compound	space group	case	theory	near-Fermi-level density of states (DOS, window half-width ≈ 0.2 eV) [states/eV per atom]
Pd5In2Ge	Pbam	(100) facet, 14.0 Å film	r2SCAN+SOC	0.363